Computed values

[RPBE] orthorhombic CuPr₃Si₂ (No. 62), compare: elements (remark: 4f levels left out): band gap in RPBE = 0.00 eV
[RPBE] cubic AuLi₂Sb (No. 216), compare: elements: band gap in RPBE = 0.00 eV
[RPBE] In32P31N (P-43m), compare: mixture: band gap in RPBE = 0.23 eV